Computed values

ScGe2SbS5, 2D slab, +2% uniaxial strain along a shortest lattice vector by hybrid DFT (HSE06) (remark: doubtful) -> ionization potential 6.9 eV